V2Ni9Si (space group P4/mmm)
functional: r2SCAN
bulk modulus B0: 232 GPa

Tb(NO3)3 (space group P21/c)
functional: r2SCAN+rVV10
effective electron mass in the b direction: 2.5 m_e
electron mass 3° off the c-axis: 3.3 m_e
electron effective mass m* along a direction tilted 3° from the reciprocal axis a*: 12 m_e

Ba2CuZn2 (space group C2/m)
functional: r2SCAN
λ_dip (reflectance): 400 nm
R_min at the reflectivity dip: 43 %

Rb2Na2CdP2 (space group R-3m)
functional: r2SCAN+rVV10
conduction-band density-of-states effective mass: 0.27 m_e
Nc at room temperature: 3.6e+18 cm^-3
CB1–CB2 separation: 2.09 eV
hole effective mass: 2.4 m_e
hole DOS mass mdh: 10 m_e
effective density of states in the valence band at room temperature: 8e+20 cm^-3

Ba2VO3(PO4) (space group Cm)
functional: r2SCAN
conduction-band density-of-states effective mass: 9.0 m_e
Nc at room temperature: 6.8e+20 cm^-3
CB1–CB2 separation: 0.01 eV
hole effective mass: 15 m_e
hole DOS mass mdh: 13 m_e
effective density of states in the valence band at room temperature: 1.2e+21 cm^-3

La(SeH)2Cl (space group P21/m)
functional: r2SCAN
unsigned quadrupole coupling constant (QCC) of Cl: 7.92 MHz
highest Cl NQR frequency: 4.10 MHz

BaRhGe (space group P4/nmm)
functional: r2SCAN+rVV10
logarithmic volume derivative of the magnetic moment: -1.71
K: 25.4 GPa

Ba4MgCd (space group P4/mmm)
functional: r2SCAN
mean Bader effective charge QB of Ba: 0.73 e
mean Bader effective charge QB of Mg: -1.34 e
mean Bader effective charge QB of Cd: -1.57 e

BaEu2PdO5 (space group P4/mbm), 151Eu Mössbauer spectrum
functional: r2SCAN
Eu isomer shift δ (vs. EuF3): 0.1 mm/s

SrAg6In2 (space group P4/mmm)
functional: r2SCAN
Sr 4d PDOS at EF (states/eV/Sr atom): 0.49
Ag 4d PDOS at EF (states/eV/Ag atom): 0.045
In 5s PDOS at EF (states/eV/In atom): 0.054
In 5p PDOS at EF (states/eV/In atom): 0.70

NbRu3 (space group I4/mmm)
functional: r2SCAN
DOS at EF: 0.95 per eV per atom

TlPb2LaBr8 (space group P2/m)
functional: r2SCAN shifted to the HSE06 gap+SOC
E_onset (direct absorption, α = 1/μm): 3.24 eV
calculated blueshift of the absorption onset from the bandgap: 0.36 eV
E_onset (direct absorption, α = 10/μm): 3.72 eV
direct contribution to the absorption coefficient at 589 nm: 0.00 per μm
limiting efficiency of a 0.5-micrometre-thick solar cell based on the direct absorption spectrum: 2.2 %

MoAs2S (space group C2/m)
functional: r2SCAN
absorption cross section per unit volume of a small sphere in water from 400 to 700 nm: 9.5 μm²/μm³
absorption cross section per unit volume of a small sphere in water from 700 to 1350 nm: 4.0 μm²/μm³

BiNi4O8 (space group R-3)
functional: r2SCAN+U
logarithmic volume derivative of the magnetic moment: 0.34
K: 121 GPa

Ta8Nb (space group I4/mmm)
functional: r2SCAN
heat of formation: 0.00 eV atom⁻¹

gamma2-Mn5Al8 (space group R3m)
functional: r2SCAN
heat of formation: -0.18 eV atom⁻¹
observed: formation enthalpy -40.8 kcal/mol (298 K)